DFT results

gas-phase bond fission of IrF3 yielding IrF2 + F by PBE0-D3(BJ)//ωB97X-D3(BJ) (remark: not checked against measurements) => energy required to break the bond at T = 0 K 3.08 eV
sapphire (alumina), C_O–N_O center, charge +2, spin 1/2, about C1 symmetry, nucleus: N with 1 C at 1.41 Å and 4 Al at 1.92 to 2.25 Å, part of the defect, 1.41 Å from the atom with the most spin by HSE06 => ¹⁴N isotropic hyperfine coupling constant 1.70 MHz, dipolar hyperfine coupling T of ¹⁴N (A∥ = A_iso + 2T) 7.75 MHz, ¹⁴N nuclear quadrupole coupling constant 2.76 MHz, EFG asymmetry parameter η 0.60, spin density integrated over the atom's Voronoi cell 0.139 electrons, atomic s spin population ρ_s (PAW sphere) 0.002 electrons
amorphous Si36N22C28H54 (SiCN:H, [H] = 39 at.%), one Ar atom, most favorable site in one cell, center to nearest glass atom 2.74 Å before insertion, shortest contact after insertion 2.75 Å for Ar–H by r²SCAN on r²SCAN+rVV10 geometries (remark: not checked against measurements; the glass is a bond-switching model) => energy of solution from the gas phase (negative if energetically favourable) -0.04 eV
cubic copper (Cu) (#225), interstitial-interstitial C–N complex, 108-site supercell, pair separation 3.75 Å, 1 common host neighbor, C coordinated by 6 Cu and N by 6 Cu by RPBE on rescaled r²SCAN geometries (remark: not checked against measurements) => binding energy E_b (positive values indicate an attractive interaction) 0.130 eV